Simulation summary

With HSE12, we obtain for the (001) surface of Mg2Pd4Sn3 (C2/m) (9.1 Å film) a work function of 4.82 eV.
With DFT-PBEsol, we obtain for the (100) surface of CaCuPtGe2 (I-4m2) (8.4 Å film) a work function of 4.03 eV.
With AM05, we obtain for tetragonal Ga2S4Sb(100) surface (#87) (thickness t = 3.6 Å) a work function of 5.69 eV.
With DFT (LDA), we obtain for the (100) surface of LaNi2SnP (P4/nmm) (10.6 Å film) a work function of 4.04 eV.
With DFT-PBEsol, we obtain for tetragonal AgAl(100) surface (#129) (thickness t = 8.6 Å) a work function of 4.16 eV.
Calculations on a sheet of TaMoS2Te2 (Pm) (2 layers) with HSE03 (remark: doubtful) yield a work function of 5.19 eV.
With MVS, we obtain for monoclinic Bi3Sb2Te2(100) surface (#12) (thickness t = 7.2 Å) (remark: doubtful) a work function of 3.64 eV.
With optB86b-vdW, we obtain for rhombohedral Cu2Mg2Sn2Sr(10-11) surface (#166) (thickness t = 11.5 Å) a work function of 4.23 eV.
Calculations on a free-standing 2D crystal of monoclinic MoS3SeTa (#8) (2 ML) with r2SCAN+D3(BJ) (remark: doubtful) yield a work function of 5.93 eV.
Calculations on the (10-11) surface of Ta2Nb5Co6 (R-3m) (12.6 Å film) with DFT-HSE06 yield a work function of 4.21 eV.
With DFT-r2SCAN, we obtain for tetragonal Al5Ni4Ti(110) surface (#123) (thickness t = 6.0 Å) a work function of 4.57 eV.
Calculations on monoclinic AgSbSe3(100) surface (#12) (thickness t = 13.6 Å) with DFT-PBEsol yield a work function of 5.21 eV.
Calculations on a film with its surfaces parallel to the (001) planes of GeMn4S8 (ca. 14 Å thick, in the ordered crystal's own setting, outermost S sites occupied by O) with DFT-PBEsol yield a work function of 4.57 eV.
Calculations on orthorhombic Ag2MgSe4Te(110) surface (#74) (thickness t = 13.9 Å) with DFT-r2SCAN yield a work function of 4.94 eV.
With DFT-r2SCAN, we obtain for hexagonal N2W(11-20) surface (#181) (thickness t = 12.6 Å) a work function of 5.32 eV.
With r2SCAN+rVV10, we obtain for the (001) surface of Rh2Zn (I4/mmm) (5.5 Å film) a work function of 5.13 eV.
Calculations on tetragonal CoCr2(001) surface (#139) (thickness t = 11.1 Å) with DFT-PBEsol yield a work function of 5.17 eV.
Calculations on cubic YZn2Zr(110) surface (#225) (thickness t = 7.2 Å) with DFT-r2SCAN yield a work function of 3.75 eV.
With DFT-r2SCAN, we obtain for the (11-20) surface of In3Te (R-3m) (6.2 Å film) a work function of 3.97 eV.
Calculations on orthorhombic Mo3NbW2(010) surface (#65) (thickness t = 19.0 Å) with DFT-PBEsol yield a work function of 4.04 eV.
With DFT-HSE06, we obtain for orthorhombic Ag5Au6Cu(001) surface (#71) (thickness t = 12.1 Å) a work function of 4.48 eV.
Calculations on a (010) film of Co2Ge3 (about 10 Å thick, with Si for the outermost Ge) with DFT-r2SCAN yield a work function of 4.71 eV.
With DFT-PBEsol, we obtain for orthorhombic Co5FeMn6(001) surface (#71) (thickness t = 11.9 Å) a work function of 4.83 eV.
With DFT-PBEsol, we obtain for tetragonal Al5V4(001) surface (#139) (thickness t = 5.3 Å) a work function of 4.35 eV.
With MS-PBEl, we obtain for orthorhombic RhTa5(010) surface (#65) (thickness t = 13.6 Å) a work function of 4.63 eV.
Calculations on a (10-10) film of Ba2LaAg6 (about 7 Å thick ({11-20} on the underlying hexagonal axes)) with DFT (LDA) yield a work function of 3.20 eV.
With DFT-r2SCAN, we obtain for orthorhombic BaZn2(110) surface (#74) (thickness t = 4.2 Å) a work function of 2.30 eV.
Calculations on tetragonal MgN4Zr3(100) surface (#139) (thickness t = 4.5 Å) with HISS yield a work function of 1.82 eV.
With DFT-PBEsol, we obtain for tetragonal ordered Ta0.8Nb0.2C(001) surface (#87) (thickness t = 8.9 Å) a work function of 3.58 eV.
Calculations on a film with its surfaces parallel to the (110) planes of HfPd2Sn (≈9 Å thick, Hf → Ti substitution at the outermost Hf sites) with DFT-HSE06 yield a work function of 4.32 eV.
With DFT-r2SCAN, we obtain for monoclinic PtSn2(010) surface (#14) (thickness t = 13.1 Å) a work function of 4.24 eV.
Calculations on monoclinic C6Nb2Sc3Ta(010) surface (#12) (thickness t = 14.3 Å) with DFT-PBEsol yield a work function of 3.76 eV.